Calculated properties

Crystal	Symmetry	Case	Method	Remark	Result
cubic ReSTe	F-43m	shear strain of +1.5% between the [001] and [110] directions	PBE	-	E(ε) − E(0) 0.776 meV per atom; shear stress 0.734 GPa
hexagonal intermetallic HfZr$_{3}$	P6$_{3}$/mmc	+0.8% (0001) biaxial strain	PET-OMAD-S (machine-learned potential)	-	E(ε) − E(0) 1.307 meV per atom; average in-plane stress (tensile positive) 1.188 GPa
monoclinic HfZrGe$_{4}$Si$_{2}$O$_{16}$	C2/m	-0.75% (001) biaxial strain	PET-MAD-S 1.6 (machine-learned potential)	-	E(ε) − E(0) 1.341 meV per atom; average in-plane stress (tensile positive) -2.908 GPa
BC8 Sn	-	-2% uniaxial strain parallel to [001]	PET-MAD-S 1.6 (machine-learned potential)	-	E(ε) − E(0) 2.208 meV per atom; tension-positive uniaxial stress -1.104 GPa
KNbO3	Amm2	+2% biaxial strain in the (100) plane, other dimensions held	PET-OMat-S (machine-learned potential)	-	E(ε) − E(0) 4.964 meV per atom; average in-plane stress (tensile positive) 2.631 GPa
monoclinic In$_{3}$Ga$_{2}$N$_{5}$ (indium gallium nitride)	Cm	under uniaxial strain of +1.5% in the [010] direction, other dimensions fixed	GFN1-xTB (tight binding)	-	E(ε) − E(0) 1.459 meV per atom; tension-positive uniaxial stress 2.011 GPa
monoclinic SnMgSiGeN$_{4}$	Cm	+1% (001) biaxial strain	PBEsol	-	E(ε) − E(0) 1.882 meV per atom; average in-plane stress (tensile positive) 2.534 GPa
orthorhombic BaSi (barium silicide)	Cmcm	(001) in-plane biaxial strain of +3%, no out-of-plane cell relaxation	SevenNet-0 (machine-learned potential)	-	E(ε) − E(0) 11.29 meV per atom; average in-plane stress (tensile positive) 1.829 GPa
orthorhombic Sn$_{9}$Si$_{7}$ (tin silicide)	Cmm2	+1.6% (001) biaxial strain	PBEsol	-	E(ε) − E(0) 3.851 meV per atom; average in-plane stress (tensile positive) 1.437 GPa
BaGa2As2	P21/c	-4.5% biaxial strain in the (010) plane	PBEsol	doubtful	E(ε) − E(0) 32.41 meV per atom
BiSbS$_{3}$	-	sheet, +1.5% in-plane uniaxial strain perpendicular to the shortest lattice vector, other dimensions fixed	PBEsol	-	E(ε) − E(0) 1.377 meV per atom; uniaxial stress (tension positive) 1.141 N/m
alpha-Ti	P6$_{3}$/mmc	+3% uniaxial strain parallel to [11-20]	MEAM (force field)	-	E(ε) − E(0) 5.499 meV per atom; tension-positive uniaxial stress 3.309 GPa
trigonal HgZn$_{3}$Se$_{2}$Te$_{2}$	P3m1	+1.5% (0001) biaxial strain	PET-OMAD-S (machine-learned potential)	-	E(ε) − E(0) 3.030 meV per atom; average in-plane stress (tensile positive) 1.193 GPa
trigonal Mg$_{2}$Cd$_{2}$Se$_{3}$Te	P3m1	+2.4% (0001) biaxial strain	PBE	-	E(ε) − E(0) 7.428 meV per atom; average in-plane stress (tensile positive) 1.608 GPa
trigonal Mo$_{2}$SSe$_{2}$Te	P3m1	+1.6% (0001) biaxial strain	MACE-MPA-0+D3(BJ) (machine-learned potential)	-	E(ε) − E(0) 5.800 meV per atom; average in-plane stress (tensile positive) 2.726 GPa
wurtzite AlN	P63mc	-2.4% biaxial strain in the (0001) plane, other dimensions held	SevenNet-l3i5 (machine-learned potential)	-	E(ε) − E(0) 20.42 meV per atom; average in-plane stress (tensile positive) -13.51 GPa
triclinic Li$_{4}$AlGa$_{3}$O$_{8}$ (lithium aluminum gallium oxide)	P1	+2.4% (001) biaxial strain	PET-OMAD-S+D3(BJ) (machine-learned potential)	-	E(ε) − E(0) 6.431 meV per atom; average in-plane stress (tensile positive) 4.168 GPa
TiSSe	-	sheet, +1.2% uniaxial strain in its plane, at right angles to a shortest lattice vector	GFN1-xTB (tight binding)	-	E(ε) − E(0) 0.568 meV per atom; uniaxial stress (tension positive) 0.486 N/m
orthorhombic Sc$_{4}$Al$_{3}$N$_{7}$ (scandium aluminum nitride)	Immm	+1.2% (001) biaxial strain	MACE-MPA-0 (machine-learned potential)	-	E(ε) − E(0) 4.477 meV per atom; average in-plane stress (tensile positive) 5.700 GPa
zinc-blende SiGe	-	shear strain of +1.12% between the [110] and [001] directions	GFN1-xTB (tight binding)	-	E(ε) − E(0) 0.502 meV per atom; shear stress 0.540 GPa
Cd2Zn6S6TeSe	Pm	+3% biaxial strain in the (100) plane	Stillinger-Weber (force field)	-	E(ε) − E(0) 17.57 meV per atom; average in-plane stress (tensile positive) 3.991 GPa
InAs (indium arsenide)	-	(110) in-plane biaxial strain of +3%, no out-of-plane cell relaxation	SevenNet-l3i5 (machine-learned potential)	-	E(ε) − E(0) 17.72 meV per atom; average in-plane stress (tensile positive) 2.991 GPa
orthorhombic CoNi$_{3}$O$_{4}$ (cobalt nickel oxide)	Cmmm	+3% uniaxial strain parallel to [001]	rigid-ion Morse (force field)	-	E(ε) − E(0) 6.766 meV per atom; tension-positive uniaxial stress 7.624 GPa
VSbO5	Amm2	+4.5% shear strain between [001] and [010]	LDA	-	E(ε) − E(0) 0.085 meV per atom; shear stress 0.366 GPa
monoclinic NbMo$_{3}$As$_{4}$ (niobium molybdenum arsenide)	Pm	+1% (001) biaxial strain	PET-MAD-S 1.6 (machine-learned potential)	-	E(ε) − E(0) 1.868 meV per atom; average in-plane stress (tensile positive) 1.786 GPa
trigonal In$_{3}$GaTe$_{2}$Se$_{2}$	P3m1	under uniaxial strain of +1% in the [1-100] direction, other dimensions fixed	LDA	-	E(ε) − E(0) 0.575 meV per atom; tension-positive uniaxial stress 0.588 GPa
tetragonal RbZn$_{4}$As$_{3}$ (rubidium zinc arsenide)	P4/mmm	+0.75% (001) biaxial strain	LDA	-	E(ε) − E(0) 0.525 meV per atom; average in-plane stress (tensile positive) 0.644 GPa
monoclinic Nb$_{4}$AsP$_{3}$	C2	shear strain of +1.5% between the [001] and [010] directions	LDA	-	E(ε) − E(0) 1.231 meV per atom; shear stress 1.688 GPa
rhombohedral GeS	R3m	+0.75% (0001) biaxial strain	PBE	-	E(ε) − E(0) 0.742 meV per atom; average in-plane stress (tensile positive) 0.750 GPa
2H-WSe$_{2}$	-	-2% (0001) biaxial strain	GFN1-xTB (tight binding)	-	E(ε) − E(0) 9.883 meV per atom; average in-plane stress (tensile positive) -4.367 GPa
monoclinic In$_{4}$GaAl$_{3}$N$_{8}$ (indium gallium aluminum nitride)	Cm	(001) in-plane biaxial strain of +1%, no out-of-plane cell relaxation	PET-OMat-S (machine-learned potential)	-	E(ε) − E(0) 2.817 meV per atom; average in-plane stress (tensile positive) 3.283 GPa
tetragonal Zn$_{5}$Se$_{4}$Te	I-4m2	shear strain of +4.5% between the [110] and [001] directions	Stillinger-Weber (force field)	-	E(ε) − E(0) 4.935 meV per atom; shear stress 1.507 GPa